Simulation summary

With DFT-r2SCAN, we obtain for the neutral C_i defect in face-centered cubic gold (simulation box of 27 atoms) (remark: doubtful: the k-mesh, or the interpolation on it, may be too coarse) a DOS near E_F (about ±0.4 eV) of 0.309 states/eV per atom.
Calculations on the Sn_Ti defect (site 1 of 4) in orthorhombic Ti2CN in Cmmm, no. 65 (dopant: Sn, 12.5%) with r2SCAN+rVV10 yield a DOS near E_F (about ±0.4 eV) of 0.304 states/eV per atom.
With DFT-PBE, we obtain for the Al_Ni defect in trigonal Co2NiSi6 (cobalt nickel silicide) in P-3m1, no. 164 (site fraction 1/4) (remark: doubtful) a DOS near E_F (about ±0.4 eV) of 0.242 states/eV per atom.
With DFT-PBEsol, we obtain for the Ta_Hf defect in hexagonal dihafnium sulfide in P63/mmc, no. 194 (site fraction 1/16) a DOS near E_F (about ±0.4 eV) of 0.495 states/eV per atom.
With DFT-PBEsol, we obtain for the In_Si defect (next to 5 Ge, 1 Mo and 4 W) in tetragonal ordered Mo0.25W0.75GeSi in I4mm, no. 107 (dopant: In, 5%) a DOS near E_F (about ±0.4 eV) of 0.205 states/eV per atom.
With DFT-PBE, we obtain for rhombohedral Au5As (gold arsenide) in R32, no. 155 a DOS near E_F (about ±0.4 eV) of 0.349 states/eV per atom.
Calculations on monoclinic Ir2PtNiSi4 (iridium platinum nickel silicide) in Pm, no. 6 with DFT-PBEsol yield a DOS near E_F (about ±0.4 eV) of 0.234 states/eV per atom.
Calculations on cubic MnFe intermetallic in Pm-3m, no. 221 with DFT-PBE (remark: doubtful: the average over energy may be far from the value at the Fermi level itself, and can even change the other way) yield a DOS near E_F (about ±0.4 eV) of 1.266 states/eV per atom.
Calculations on the Ir_Ru defect in orthorhombic Ru2CoNiAl4 intermetallic in Cmmm, no. 65 (dopant: Ir, 12.5%) with DFT-PBEsol yield a DOS near E_F (about ±0.4 eV) of 0.458 states/eV per atom.
Calculations on trigonal Pt3TeSe5 in P3m1, no. 156 with r2SCAN+D3(BJ) (remark: doubtful: the average over energy may be far from the value at the Fermi level itself, and can even change the other way) yield a DOS near E_F (about ±0.4 eV) of 0.225 states/eV per atom.
Calculations on the neutral V_Bi defect in rhombohedral Na6TlBi intermetallic in R-3m, no. 166 (simulation box of 32 atoms) with DFT-PBEsol yield a DOS near E_F (about ±0.4 eV) of 0.404 states/eV per atom.
With RPBE, we obtain for orthorhombic TaNb2CN2 in Immm, no. 71 a DOS near E_F (about ±0.4 eV) of 0.433 states/eV per atom.
Calculations on hexagonal TaMo2SnSe6S2 in P-6m2, no. 187 with DFT (LDA) yield a DOS near E_F (about ±0.4 eV) of 0.343 states/eV per atom and a ΔE_mix vs. P-6m2 TaMo2SnS8 and P-6m2 TaMo2SnSe8 of 7.264 meV atom⁻¹.
Calculations on tetragonal KLaMoO4 (potassium lanthanum molybdenum oxide) in P4/nmm, no. 129 with vdW-DF-C09 yield a DOS near E_F (about ±0.4 eV) of 0.474 states/eV per atom, a spin polarization near E_F of 35.51 % and a largest single-site spin moment (m_max) of 0.725 Bohr magnetons.
Calculations on SnTe2 in Pa-3 with DFT (LDA) yield a DOS near E_F (about ±0.4 eV) of 0.509 states/eV per atom.
With DFT-PBE, we obtain for the neutral As_i defect in rhombohedral In2NAs in R3m, no. 160 (simulation box of 28 atoms) a DOS near E_F (about ±0.4 eV) of 0.233 states/eV per atom.